DFT results

| Formula | System | Method | CQ(³⁵Cl) [MHz] | Site spin magnetisation (Voronoi-cell integration) [electrons] |
|---|---|---|---|---|
| m-ZrO2 | nearest-neighbor Cl_O–H_i pair, charge -1, spin 1/2, on the O site with 3 Zr at a mean 2.09 Å, about C1 symmetry, nucleus: Cl with 1 H at 2.42 Å, 4 Zr at 2.44 to 2.85 Å and 3 O at 2.55 to 2.77 Å, part of the defect, 2.47 Å from the atom with the most spin | PBEsol on HSE06 geometries | 12.2 | 0.019 |